DFT results

HSE12s gives Ti3Bi2Sb [Cmcm] (with the lattice vectors of Hf3Bi2Sb) a mean density of states in a window of roughly ±0.4 eV centred on EF of 0.606 states/eV per atom.